DFT results

When BaLaZn$_2$Ge$_2$ (P$\bar{3}$m1) is calculated with r²SCAN, the optical reflectivity R at 450 nm is 40 %, the optical reflectivity R at 550 nm is 42 %, the optical reflectivity R at 633 nm is 50 % and the optical reflectivity R at 650 nm is 50 %.
When LaIn$_2$Sn (P4/mmm) is calculated with r²SCAN, the shear elastic modulus is 26.5 GPa, the elastic modulus (E) is 68.7 GPa, the Poisson's ratio σ is 0.30, the calculated density is 7.41 g/cm3, the hydrostatic bulk modulus is 56.3 GPa and the universal elastic anisotropy index is 0.10.
When BaAg2SiTe2Se2 (C2) is calculated with r2SCAN+rVV10, the E(VB) − E(VB−1) is 1.54 eV.
When Ti$_2$Ni$_3$Al (P4/mmm) is calculated with r²SCAN, the mean Bader atomic volume of titanium is 9.8 Å^3, the mean Bader atomic volume of nickel is 16.8 Å^3 and the mean Bader atomic volume of aluminum is 7.2 Å^3.
We ran r²SCAN on CaMnSi (P4/nmm) and found that its splitting between the top valence band and the next same-spin band is 0.00 eV.
We ran r2SCAN+rVV10 on Ag$_2$Pb$_5$Cl$_{12}$ (C2/m) and found that its E above hull is 60 meV/atom, its cohesive energy is 3.22 eV/atom, its calculated density is 5.25 g/cm3 and its E$_{form}$ (SOC) is -1.153 eV/atom.
When RaSrPo$_2$ (R$\bar{3}$m) is calculated with r2SCAN+rVV10 shifted to the HSE06 gap, the theoretical absorption onset energy minus bandgap is 0.09 eV, the direct-transition absorption onset at α = 10 × 10⁴ cm⁻¹ is 2.64 eV, the absorption coefficient at 589 nm from direct transitions is 0.00 per μm and the ideal solar cell efficiency for a 0.5 μm thick absorber with direct absorption only is 15.8 %.
We ran r²SCAN on LaRh$_2$GeSb (P4/nmm) and found that its theoretical electronic band gap E$_g$ with SOC included is 0.00 eV.